DFT results

Calculations on the surface reaction CH₃OH* → CH₂OH* + H* over Rh(111) at a Me-amd coverage of 2.5 per nm² (1.57 nm² cell, Me-amd: N,N'-dimethylacetamidinate) with harmonic transition-state theory on RPBE//rev-vdW-DF2 (remark: any barrier to entering the layer is left out) yield a log10 of the reaction probability per collision from the gas (300 °C, if the layer doesn't block it) of -12.7. Calculations on Ir(acac)3(ads) → Ir(CH₃C(O)CC(CH₃)O)(acac)2(ads) + H(ads) on acac-precovered Ir(211) (1.1 acac/nm²) (1.82 nm² cell, acac: acetylacetonate) with harmonic transition-state theory on optB88-vdW//rev-vdW-DF2 (remark: the same calculation in rev-vdW-DF2 missed its lab check on clean surfaces' barriers; any barrier to entering the layer is left out; may be too fast, as any rise to the separated fragments isn't counted) yield a log10 of the reaction probability per collision from the gas (300 °C, if the layer doesn't block it) of 0.0. Calculations on CH₃CH(CH₃)OH* → CH₃C(CH₃)OH* + H* on Ru(0001) with 1.3 2,4-dimethylpentadienyl ligands per nm² preadsorbed (1.59 nm² cell, dmpd: 2,4-dimethylpentadienyl) with harmonic transition-state theory on optB88-vdW//rev-vdW-DF2 (remark: the same calculation in rev-vdW-DF2 missed its lab check on clean surfaces' barriers; any barrier to entering the layer is left out; may be too fast, as any rise to the separated fragments isn't counted) yield a log10 of the reaction probability per collision from the gas (300 °C, if the layer doesn't block it) of -4.1.